First-principles data

When Be/Sn co-doped rocksalt AlN with 8.33% Be and 8.33% Sn on the cation sites (stress-free, one quasi-random Al40Be4Sn4N48 cell) is calculated with r²SCAN+rVV10 (remark: not checked against measurements), the cell length a is 4.086 Å.
We ran r2SCAN on AlN with dual cation substitution by Ca (8.33%) and Sn (8.33%) in the layered-hexagonal (h-BN-type) phase, layers held planar (stress-free, one quasi-random Al40Ca4Sn4N48 cell) (remark: not checked against measurements) and found that its cell length a is 3.381 Å and its c-axis length is 4.303 Å.